Simulation summary

compound & symmetry & functional & minimum atomic pair distance r$_{min}$ [Å] \\
\hline
monoclinic PdAu$_{3}$Sn$_{6}$ & P2$_{1}$/c & DFT (PBEsol) & 2.679 \\